Compound  Space group  Case  Method  Remark  Net magnetic moment [μB/atom]
Ca2SrFeO6 (calcium strontium iron oxide)  I4/m  -  MS-PBEl  doubtful  0.4
ScVO3 (scandium vanadium oxide)  R-3  -  AM05  -  0.4
RuCoSi2 (ruthenium cobalt silicide)  P2_1  -  LDA  -  0.0
Ti-Fe-Ni compound Ti4FeNi  Cmmm  (010) face, 14.3-Å-thick slab  r2SCAN  doubtful  0.2
FeF2 (iron fluoride)  -  (001) thin film, thickness ≈ 10 Å, H substituted for the outermost F  PBEsol  -  1.3
Pt-Ni compound Pt2Ni3  Pm  -  HISS  -  0.8
Ta-Ru-Co compound TaRuCo  P6_3/mmc  (10-10) face, 10.9-Å-thick slab  r2SCAN  -  0.1
TiCr3Te8  R-3m  sheet, 1 layer  HSE06  -  0.6
MnHgSe2 (manganese mercury selenide)  R-3m  -  HSE06  -  0.8
Cs2AgFeCl6 (cesium silver iron chloride)  Fm-3m  (110) face, 7.1-Å-thick slab  r2SCAN+rVV10  not the ground state  0.5
YTi2Ga2  I4/mmm  (100) surface, 8.0 Å film  r2SCAN  -  0.6
W-Co-Pt compound WCo5Pt6  Cmmm  (010) face, 5.7-Å-thick slab  PBEsol  -  0.8